At the r2SCAN level, BaIrAgGe [P4/nmm] shows a barium 5p occupation number per atom of 6.0, a centre of gravity of the occupied Ba 5p states with respect to the Fermi energy of -14.19 eV, an iridium 5d occupation number per atom of 8.1, a centre of gravity of the occupied Ir 5d states with respect to the Fermi energy of -3.07 eV, a silver 4d occupation number per atom of 9.9 and a centre of gravity of the occupied Ag 4d states with respect to the Fermi energy of -4.76 eV.

According to r²SCAN+rVV10, rhombohedral Rb2Ba(SeO3)2 [R-3m] has a rubidium 4p occupation number per atom of 6.0, an occupied Rb 4p band center relative to the valence band maximum of -9.64 eV, a barium 5p occupation number per atom of 5.9, an occupied Ba 5p band center relative to the valence band maximum of -10.37 eV, a selenium 4p occupation number per atom of 2.2 and an occupied Se 4p band center relative to the valence band maximum of -4.45 eV.

At the r2SCAN level, monoclinic La5Cu2Ag5 [C2/m] shows a lanthanum 5d occupation number per atom of 2.3, a centre of gravity of the occupied La 5d states with respect to the Fermi energy of -1.83 eV, a lanthanum 4f occupation number per atom of 0.1, a centre of gravity of the occupied La 4f states with respect to the Fermi energy of -1.78 eV, a copper 3d occupation number per atom of 9.7 and a centre of gravity of the occupied Cu 3d states with respect to the Fermi energy of -3.10 eV.

At the r²SCAN+rVV10 level, rhombohedral CmTlPo2 [R-3m] shows a thallium 6p occupation number per atom of 1.1, an occupied Tl 6p band center relative to the valence band maximum of -3.99 eV, a polonium 6p occupation number per atom of 4.4 and an occupied Po 6p band center relative to the valence band maximum of -2.39 eV.

According to r²SCAN+rVV10, monoclinic Tl3CeSb2Se6 [C2/m] has an antimony 5s occupation number per atom of 1.9, an occupied Sb 5s band center relative to the valence band maximum of -8.83 eV, an antimony 5p occupation number per atom of 2.4, a selenium 4p occupation number per atom of 4.5 and an occupied Se 4p band center relative to the valence band maximum of -3.04 eV.

At the r2SCAN level, monoclinic K2In2SnO6 [C2/m] shows a potassium 3p occupation number per atom of 6.0, an occupied K 3p band center relative to the valence band maximum of -11.88 eV, an indium 5s occupation number per atom of 0.6, an occupied In 5s band center relative to the valence band maximum of -4.13 eV, an indium 5p occupation number per atom of 0.7 and an occupied In 5p band center relative to the valence band maximum of -2.44 eV.

At the r2SCAN level, monoclinic HfIr2 [C2/m] shows a hafnium 5d occupation number per atom of 3.0, a centre of gravity of the occupied Hf 5d states with respect to the Fermi energy of -3.30 eV, an iridium 5d occupation number per atom of 7.9 and a centre of gravity of the occupied Ir 5d states with respect to the Fermi energy of -3.11 eV.

According to r2SCAN, cubic Nb6RhIr [Pm-3] has a niobium 4d occupation number per atom of 4.2, a centre of gravity of the occupied Nb 4d states with respect to the Fermi energy of -2.37 eV, a rhodium 4d occupation number per atom of 8.1, a centre of gravity of the occupied Rh 4d states with respect to the Fermi energy of -3.26 eV, an iridium 5d occupation number per atom of 7.8 and a centre of gravity of the occupied Ir 5d states with respect to the Fermi energy of -3.58 eV.

At the r2SCAN level, La2Ni4GaSn3 [P-4m2] shows a tin 5p occupation number per atom of 2.9 and a centre of gravity of the occupied Sn 5p states with respect to the Fermi energy of -2.79 eV.

At the r2SCAN level, Na3U2NpS6 [C2/m] shows a sulfur 3p occupation number per atom of 4.7 and a centre of gravity of the occupied S 3p states with respect to the Fermi energy of -4.04 eV.

At the r²SCAN+rVV10 level, orthorhombic CsEuMgTe3 [Cmcm] shows a cesium 5p occupation number per atom of 6.0, a centre of gravity of the occupied Cs 5p states with respect to the Fermi energy of -8.14 eV, a europium 5d occupation number per atom of 1.8, a europium 4f occupation number per atom of 6.6, a centre of gravity of the occupied Eu 4f states with respect to the Fermi energy of -0.64 eV and a tellurium 5s occupation number per atom of 1.8.

According to r2SCAN, tetragonal Mg2AgBi [P4/mmm] has a silver 4d occupation number per atom of 9.9, a centre of gravity of the occupied Ag 4d states with respect to the Fermi energy of -5.27 eV, a bismuth 6s occupation number per atom of 1.9, a centre of gravity of the occupied Bi 6s states with respect to the Fermi energy of -11.50 eV, a bismuth 6p occupation number per atom of 4.5 and a centre of gravity of the occupied Bi 6p states with respect to the Fermi energy of -3.36 eV.

According to r²SCAN+rVV10, monoclinic MgCO3·3H2O [P21/c] has a hydrogen 1s occupation number per atom of 0.4, an occupied H 1s band center relative to the valence band maximum of -6.71 eV, a carbon 2p occupation number per atom of 1.4, an occupied C 2p band center relative to the valence band maximum of -5.44 eV, an oxygen 2p occupation number per atom of 5.0 and an occupied O 2p band center relative to the valence band maximum of -3.21 eV.

At the r²SCAN+rVV10 level, monoclinic Cs2HgIBr3 [P21/m] shows a cesium 5p occupation number per atom of 6.0, an occupied Cs 5p band center relative to the valence band maximum of -6.91 eV, a mercury 5d occupation number per atom of 10, an occupied Hg 5d band center relative to the valence band maximum of -5.70 eV, an iodine 5p occupation number per atom of 5.5 and an occupied I 5p band center relative to the valence band maximum of -0.88 eV.

According to r2SCAN, tetragonal TiPt12Zn3 [P4/mmm] has a titanium 3d occupation number per atom of 2.8, a centre of gravity of the occupied Ti 3d states with respect to the Fermi energy of -2.99 eV, a platinum 5d occupation number per atom of 9.0, a centre of gravity of the occupied Pt 5d states with respect to the Fermi energy of -3.46 eV, a zinc 3d occupation number per atom of 10 and a centre of gravity of the occupied Zn 3d states with respect to the Fermi energy of -7.06 eV.

According to r2SCAN, hexagonal Hf4AuAlN2 [P-6m2] has a hafnium 5d occupation number per atom of 2.8, a centre of gravity of the occupied Hf 5d states with respect to the Fermi energy of -2.97 eV, a gold 5d occupation number per atom of 9.5, a centre of gravity of the occupied Au 5d states with respect to the Fermi energy of -4.88 eV, an aluminum 3p occupation number per atom of 2.2 and a centre of gravity of the occupied Al 3p states with respect to the Fermi energy of -2.63 eV.

According to r²SCAN+rVV10, WMo2Te4S2 [P3m1] has a tungsten 5d occupation number per atom of 4.8, a centre of gravity of the occupied W 5d states with respect to the Fermi energy of -4.03 eV, a molybdenum 4d occupation number per atom of 5.5, a centre of gravity of the occupied Mo 4d states with respect to the Fermi energy of -2.30 eV, a tellurium 5s occupation number per atom of 1.8 and a centre of gravity of the occupied Te 5s states with respect to the Fermi energy of -11.33 eV.

According to r2SCAN, hexagonal Ba2Si [P-62m] has a barium 5p occupation number per atom of 6.0, a centre of gravity of the occupied Ba 5p states with respect to the Fermi energy of -14.23 eV, a silicon 3p occupation number per atom of 4.3 and a centre of gravity of the occupied Si 3p states with respect to the Fermi energy of -1.09 eV.

According to r2SCAN, BaPt4Sn12 [Im-3] has a barium 5p occupation number per atom of 6.0, a centre of gravity of the occupied Ba 5p states with respect to the Fermi energy of -13.74 eV, a platinum 5d occupation number per atom of 9.0, a centre of gravity of the occupied Pt 5d states with respect to the Fermi energy of -3.55 eV, a tin 5s occupation number per atom of 1.5 and a centre of gravity of the occupied Sn 5s states with respect to the Fermi energy of -7.01 eV.

At the r²SCAN+rVV10 level, monoclinic GaSbCl6 [P21/c] shows a gallium 4s occupation number per atom of 0.9, an occupied Ga 4s band center relative to the valence band maximum of -7.95 eV, a gallium 4p occupation number per atom of 1.5, an antimony 5s occupation number per atom of 1.9, an occupied Sb 5s band center relative to the valence band maximum of -6.76 eV and an antimony 5p occupation number per atom of 2.0.

At the r2SCAN level, orthorhombic Ba2Zn2In [Immm] shows a barium 5p occupation number per atom of 6.0, a centre of gravity of the occupied Ba 5p states with respect to the Fermi energy of -14.33 eV, a zinc 3d occupation number per atom of 10, a centre of gravity of the occupied Zn 3d states with respect to the Fermi energy of -7.45 eV, an indium 5s occupation number per atom of 1.6 and a centre of gravity of the occupied In 5s states with respect to the Fermi energy of -5.55 eV.

At the r²SCAN+rVV10 level, trigonal NaInGa2Br8 [P-3] shows a bromine 4p occupation number per atom of 5.4 and an occupied Br 4p band center relative to the valence band maximum of -1.28 eV.

At the r2SCAN level, KAgH2 [I-42d] shows a potassium 3p occupation number per atom of 6.0, an occupied K 3p band center relative to the valence band maximum of -14.70 eV, a silver 4d occupation number per atom of 9.8, an occupied Ag 4d band center relative to the valence band maximum of -4.04 eV, a hydrogen 1s occupation number per atom of 1.5 and an occupied H 1s band center relative to the valence band maximum of -3.68 eV.

According to r2SCAN, triclinic Ag6SeSF2 [P1] has a fluorine 2p occupation number per atom of 5.7 and an occupied F 2p band center relative to the valence band maximum of -3.94 eV.